Simulation summary

Task: estimate the r2SCAN+rVV10 result for a (10-12)-oriented surface of AlSiSe3 (P-31m, no. 162) (half a layer of Se termination above half a layer of Se, AlSi, half a layer of Se and 2 Se).
Answer: E − E_VBM of occupied surface states 0.12 eV and tensile surface stress τ averaged over in-plane directions 0.2 N/m

Q: What does HSE06 give for the (010) surface of GaAlN2 (Pmc21) (ending in GaN over AlN, from the bulk band edges)?
A: The electron affinity χ is 2.3 eV.

Task: estimate the r2SCAN with HSE06 band edges result for an O monovacancy (V_O) in Al4TiO8 (C2/m, no. 12) (Wyckoff 4i, x = 0.36, y = 0, z = 0.54, growth conditions giving the defect its lowest formation energy) (remark: further charges may be stable).
Answer: formation energy in the +2 charge state with the Fermi level at the valence band maximum -5.41 eV and formation energy in the +1 charge state with the Fermi level at the valence band maximum -2.21 eV

Q: What does HSE06 give for a statistically disordered mixed crystal of Zn0.5Mg0.5SiAs2 (I-42d, no. 122)?
A: The calculated E_g (with SOC) is 1.76 eV and the calculated band gap bowing parameter is -0.08 eV.

Q: What does HSE06 give for a (101)-oriented surface of Mn2GeO4 (Pbam, no. 55) (O termination above O, from the bulk band edges)?
A: The E_vac − E_VBM is 5.3 eV.

Task: estimate the HSE06 result for a (100)-oriented surface of TiFeRhAl (F-43m, no. 216) (FeRh termination above TiAl, from the bulk band edges).
Answer: electron affinity χ 2.8 eV

Q: What does HSE06 give for a (01-18)-oriented surface of rhombohedral Sb2Te3 (R-3m, no. 166) (Te termination above Sb, from the bulk band edges)?
A: The E_vac − E_VBM is 4.6 eV.

Task: estimate the r2SCAN result for a (10-11)-oriented surface of Y10In3Sn3 (P-62m, no. 189) (Y termination above In, Y, YSn, Y, In, Y, Y and Sn).
Answer: vacuum work function 3.2 eV

Task: estimate the HSE06 result for a (021)-oriented surface of SrAl2SiS6 (C2/c, no. 15) (Al termination above AlS4, from the bulk band edges).
Answer: E_vac − E_VBM 7.0 eV

Task: estimate the r2SCAN result for a neutral Sr monovacancy (V_Sr) in monoclinic SrNb2O6 (μ_Sr at the Sr-rich limit).
Answer: change in total magnetic moment 0.0 Bohr magnetons

Task: estimate the HSE06 result for interstitial H in RbIn5S8 (C2/m) (remark: further charges may be stable).
Answer: ε(0/+1) − E_v 2.33 eV and E_c − ε(0/+1) 0.00 eV

Q: What does r2SCAN with HSE06 band edges give for interstitial H in BN (F-43m)?
A: The spectral width of the emission at T = 300 K (h⁺ capture, initial q = -1) is 0.93 eV.

Task: estimate the r2SCAN result for a neutral C monovacancy (V_C) in Co3C (Pnma, no. 62) (μ_C at the C-rich limit).
Answer: unrelaxed E_form -0.44 eV and change in total magnetic moment 2.6 Bohr magnetons

Q: What does r2SCAN give for Ba2SmNbO6 (Fm-3m, no. 225) (remark: 4f levels left out)?
A: The calculated smallest valence-to-conduction band separation at the same k-point is 3.51 eV.

Task: estimate the HSE06 result for a (101)-oriented surface of LiSrSb (Pnma, no. 62) (Sb termination above 2 Sr, from the bulk band edges).
Answer: E_vac − E_VBM 3.2 eV

Task: estimate the HSE06 result for a Hf dopant on a Zr site adjacent to a Zr monovacancy (Hf_Zr–V_Zr) in monoclinic ZrO2 (P21/c, no. 14) (remark: the host may rearrange around Hf_Zr–v_Zr(-1); Hf_Zr–v_Zr can rearrange into a lower defect).
Answer: ε(−4/−1) − E_v 2.00 eV and E_c − ε(−4/−1) 3.21 eV

Task: estimate the HSE06 result for O vacancy in BiTa7O19 (P-6c2) (site 4h at 1/3 2/3 0.17) (remark: further charges may be stable).
Answer: ε(+1/+2) − E_v 3.25 eV, E_c − ε(+1/+2) 1.17 eV, ε(0/+1) − E_v 3.34 eV and E_c − ε(0/+1) 1.08 eV

Task: estimate the r2SCAN result for substitutional Mg adjacent to substitutional Si (Mg_C–Si_C) in diamond (C).
Answer: lowest energy found relative to the nearest-neighbour configuration for defects 2.52 Å apart in charge state -2 -1.95 eV, lowest energy found relative to the nearest-neighbour configuration for defects 2.95 Å apart in charge state -2 -1.86 eV and lowest energy found relative to the nearest-neighbour configuration for defects 3.56 Å apart in charge state -2 -1.52 eV

Q: What does r2SCAN with HSE06 band edges give for Ge on Si's site in GeSiO4 (P3121) (in the growth that favours it most) (remark: further charges may be stable)?
A: The ΔH_f (E_F = E_VBM + E_g/2) is 0.31 eV.

Q: What does r2SCAN+rVV10 with HSE06 band edges give for a Fe dopant on a Sr site (Fe_Sr) in Sr6SeS5 (C2/m, no. 12) (8j site at (0.25, 0.33, 0.75))?
A: The zero-phonon transition energy for electron capture by the q = +1 defect is 2.14 eV, the Franck–Condon relaxation energy on electron trapping by the +1 charge state is 0.63 eV, the mean phonon energy E_ph for capture of an electron by the +1 charge state is 27 meV, the lower bound on the electron–phonon coupling strength (Huang–Rhys S) for electron capture at defect charge +1 is 23.2, the classical barrier for nonradiative electron capture in the +1 charge state is 0.90 eV and the emission maximum assuming radiative electron capture by a center of charge +1 is 1.51 eV.

Task: estimate the r2SCAN with HSE06 band edges result for a vanadium-on-Zn antisite defect in brannerite-type ZnV2O6 (growth conditions giving the lowest defect formation energy).
Answer: ΔH_f (E_F = E_VBM + E_g/2) -0.20 eV

Q: What does r2SCAN+rVV10 give for Eu2TeBr2 (R-3m)?
A: The NN Eu–Br separation is 3.02 Å and the NN Eu–Te separation is 3.25 Å.

Task: estimate the r2SCAN result for an Al dopant on a Ga site adjacent to a C dopant on an O site (Al_Ga–C_O) in beta-Ga2O3.
Answer: ε(−1/0) − E_v 2.69 eV and ε(−2/−1) − E_v 3.18 eV

Q: What does r2SCAN give for the (001) surface of Rb2KScF6 (I4/m) (ending in half a plane of Rb over F)?
A: The out-of-plane displacement of outer rubidium atoms (positive away from the slab centre) is -0.49 Å.

Q: What does r2SCAN give for a (10-11)-oriented surface of Ho5Ge3C (P63/mcm, no. 193) (Ho termination above HoGe)?
A: The vacuum work function is 3.0 eV.

Q: What does r2SCAN with HSE06 band edges give for a Ti interstitial (Ti_i) in anatase (TiO2) (remark: further charges may be stable)?
A: The zero-phonon line energy E_ZPL for capture of a hole by the defect with charge +3 is 3.28 eV, the relaxation energy for hole capture in charge state +3 is 0.91 eV, the average phonon energy ⟨ħω⟩ for hole trapping at a defect of charge +3 is 73 meV, the lower bound on the HR factor for hole capture at charge +3 is 12.6, the crossing-point barrier for nonradiative multiphonon hole capture by the center in charge state +3 is 1.54 eV and the PL peak position for radiative hole capture by the +3 charge state is 2.37 eV.

Q: What does r2SCAN with HSE06 band edges give for Cl on O's site in tetragonal YNbO4 (I41/a)?
A: The ε(0/+1) − E_v is 3.86 eV and the E_c − ε(0/+1) is 1.60 eV.

Q: What does r2SCAN give for an In dopant on a Hf site adjacent to an O monovacancy (In_Hf–V_O) in monoclinic HfO2 (P21/c, no. 14)?
A: The lowest energy found relative to the nearest-neighbour configuration for defects 3.57 Å apart in charge state +1 is 0.60 eV, the lowest energy found relative to the nearest-neighbour configuration for defects 3.73 Å apart in charge state +1 is 0.70 eV, the lowest energy found relative to the nearest-neighbour configuration for defects 3.92 Å apart in charge state +1 is 0.61 eV, the lowest energy found relative to the nearest-neighbour configuration for defects 4.28 Å apart in charge state +1 is 0.64 eV, the lowest energy found relative to the nearest-neighbour configuration for defects 4.52 Å apart in charge state +1 is 0.64 eV and the lowest energy found relative to the nearest-neighbour configuration for defects 4.77 Å apart in charge state +1 is 0.61 eV.

Q: What does r2SCAN+U give for a (110)-oriented surface of cubic FeF3 (Pm-3m, no. 221) (half a layer of FeF termination above 2 F)?
A: The Fe magnetic moment (topmost sites, within atomic spheres) is 3.82 Bohr magnetons.

Task: estimate the r2SCAN result for a F dopant on an O site adjacent to an O monovacancy (F_O–V_O) in bromellite (BeO).
Answer: metastable ε(+2/+3) − E_v 2.72 eV and metastable ε(+1/+2) − E_v 2.52 eV

Task: estimate the r2SCAN+rVV10 result for a (01-2)-oriented surface of C7H7NO5U (P-1, no. 2) (H (out of O2H3) termination above O2H2 (out of O2H3) and C).
Answer: out-of-plane displacement of outer hydrogen atoms (positive away from the slab centre) 0.01 Å

Task: estimate the r2SCAN+rVV10 result for a (1-11)-oriented surface of C16H12NiO12 (P-1, no. 2) (H2O (out of H2O2) termination above half a layer of H, O (out of H2O2) and H2O).
Answer: out-of-plane displacement of outer hydrogen atoms (positive away from the slab centre) -0.13 Å and out-of-plane displacement of outer oxygen atoms (positive away from the slab centre) -0.11 Å